First-principles data

crystal & system & theory & remark & result \\
\hline
supported Ag_3 cluster on a single layer of MoSe$_2$ & most favorable adsorption geometry found, cluster unreacted with the surface & DFT (PBEsol) & the same calculation in r2SCAN+rVV10 missed its lab check; the program warned about an electronic state & binding energy per atom against isolated adatoms (positive if bound) 0.72 eV; energy to detach one atom as an isolated adatom 1.06 eV; energy per atom relative to the bulk metal 1.55 eV; binding energy per atom against free atoms (positive if bound) 1.53 eV \\
Nb_n cluster (n = 3) adsorbed on a 1T-phase SnS$_2$ monolayer & lowest energy found, reactions with the surface allowed & rev-vdW-DF2 & the same calculation in r2SCAN+rVV10 missed its lab check; it reacts with the surface, and a lower structure may well be missing & binding energy per atom against isolated adatoms (positive if bound) 1.35 eV; energy per atom relative to the bulk metal -0.73 eV \\
Fe_3 on unpassivated Si(100) p(2×2) (buckled-dimer reconstruction) & most favorable adsorption geometry found, cluster unreacted with the surface & r2SCAN+rVV10 & this method missed its lab check; an atom lies within the surface; may include a change of the surface itself; includes the cost of raising sunken adatoms to the surface; the intact adatom is only metastable; rests on an intact structure that is metastable against reacting with the surface; the flat form isn't level & binding energy per atom against isolated adatoms (positive if bound) 0.21 eV \\
6-atom Sn cluster on the bare RuO$_2$(110) surface & most favorable adsorption geometry found, cluster unreacted with the surface & RPBE & the same calculation in r2SCAN+rVV10 missed its lab check; a larger cell may hold a lower, longer shape; the slab's magnetism may be an artefact; the flat form isn't level & binding energy per atom against isolated adatoms (positive if bound) -0.25 eV; energy to detach one atom as an isolated adatom -0.36 eV; binding energy per atom against free atoms (positive if bound) 3.03 eV; energy to split into adsorbed clusters of 3 and 3 atoms 0.03 eV \\
6-atom Al cluster on the bare TaC(100) surface & most favorable adsorption geometry found, cluster unreacted with the surface & RPBE & the same calculation in r2SCAN+rVV10 missed its lab check & binding energy per atom against isolated adatoms (positive if bound) 0.34 eV; energy per atom relative to the bulk metal 0.16 eV; binding energy per atom against free atoms (positive if bound) 2.99 eV; energy to split into adsorbed clusters of 4 and 2 atoms 0.16 eV; energy to split into adsorbed clusters of 3 and 3 atoms 0.38 eV \\
Ni_2 adsorbed on TMS-functionalized α-cristobalite SiO$_2$(101) (2.4 O-TMS and 2.4 OH groups per nm²) & most favorable adsorption geometry found, cluster unreacted with the surface & r2SCAN+rVV10 & this method missed its lab check; may include a change of the surface itself; an atom lies within the surface; rests on an intact structure that is metastable against reacting with the surface & binding energy per atom against isolated adatoms (positive if bound) 0.34 eV; energy to detach one atom as an isolated adatom 0.68 eV \\
In5 cluster on Rh(111) & most favorable adsorption geometry found, cluster unreacted with the surface & RPBE & the same calculation in r2SCAN+rVV10 missed its lab check; the program warned about an electronic state & binding energy per atom against isolated adatoms (positive if bound) 0.02 eV; energy to detach one atom as an isolated adatom 0.03 eV; binding energy per atom against free atoms (positive if bound) 2.89 eV; energy to split into adsorbed clusters of 3 and 2 atoms 0.06 eV \\